Computed values

According to r²SCAN, the ErCoGa5 (100) surface [P4/mmm] (ErCoGa2 termination above 3 Ga and, on the other side, 3 Ga termination above ErCoGa2) has a mean surface excess energy per unit area of 1.33 J/m² and an isotropic part of the mean tensile surface stress of 1.8 N/m.

At the r²SCAN with HSE06 band edges level, the point defect Tb_Mg in MgBeO2 [Pna21] (remark: further charges may be stable; 4f levels left out) shows a (+/0) defect level above the top of the valence band of 5.92 eV and a (+/0) defect level below the bottom of the conduction band of 0.63 eV.

At the HSE level, the (F_O–Si_Ga) defect complex in β-gallium oxide [C2/m] (remark: shallow levels aren't counted) shows a charge state with the lowest formation energy at every EF in the gap of 2 e.

At the r²SCAN level, the α-La3Al11 (011) surface (half a plane of Al termination above Al and La) shows a vertical relaxation of surface aluminum (negative towards the centre of the slab) of -0.41 Å.

At the r²SCAN with HSE06 band edges level, Li on Zn's site in CdZn7Se8 [F-43m] (site 4b at 0.5 0.5 0.5, in the growth that favours it most) shows a defect formation energy at the valence band maximum (q = +1) of 1.28 eV, a defect formation energy at the valence band maximum (q = 0) of 0.92 eV and a defect formation energy at the valence band maximum (q = -1) of 1.04 eV.

At the r²SCAN level, the (10-10) surface of LaNi2Rh3 [P6/mmm] (ending in LaRh over Ni and, on the other side, ending in Ni over 2 Rh) shows a mean surface excess energy per unit area of 2.00 J/m² and an isotropic part of the mean tensile surface stress of 1.3 N/m.

At the r²SCAN level, the c-boron phosphide (110) surface (BP termination above BP, from the bulk band edges) shows an ionization potential of 5.7 eV.

According to r²SCAN+rVV10, V3Te2 [I4/mmm] has an E_exf per unit area of 28.0 meV Å⁻², an exfoliation energy of 62 meV/atom, a monolayer DOS at EF of 0.34 per eV per atom, a work function of the layer of 4.03 eV and a net magnetic moment of the monolayer of 0.84 μB per formula unit.

At the r²SCAN level, the TlTi5Se8 (20-1) surface [C2/m] (half a plane of Tl termination above Se) shows a vertical relaxation of surface thallium (negative towards the centre of the slab) of -0.53 Å.

According to r²SCAN, the LaIr2 (111) surface [Fd-3m] (half a plane of Ir termination above La) has an isotropic part of the surface stress tensor (positive for tension) of 3.7 N/m.

According to r²SCAN+rVV10 with HSE06 band edges, Al on Mg's site in MgCdZn2Se4 [I-42m] has a (+/0) defect level above the top of the valence band of 2.40 eV and a (+/0) defect level below the bottom of the conduction band of 0.03 eV.

According to r²SCAN with HSE06 band edges, the point defect Al_Zn in AgZn2GaSe4 [I-42m] (optimal growth conditions for forming the defect) has a formation energy with the Fermi level at midgap of 0.19 eV.

At the r²SCAN level, the PrCo2In (101) surface [Pmma] (Co termination above In and, on the other side, Pr termination above Co) shows a mean surface excess energy per unit area of 1.27 J/m² and an isotropic part of the mean tensile surface stress of 1.4 N/m.

At the r²SCAN level, the (10-10) surface of Ni3In [P63/mmc] (ending in In over Ni) shows an isotropic part of the surface stress tensor (positive for tension) of 2.0 N/m.

According to HSE, Mg on Si's site next to interstitial O in beta-Si3N4 [P63/m] (remark: the host may rearrange around Mg_Si–O_i(-4); Mg_Si–O_i(-4) may not be converged; Mg_Si–O_i can rearrange into a lower defect) has a net spin moment at charge -4 of 0 μB.

According to r²SCAN, the (100) surface plane of lead aluminate (PbAl2O4) [Ama2] (PbO termination above AlO, from the bulk band edges) has an ionization potential of 6.6 eV.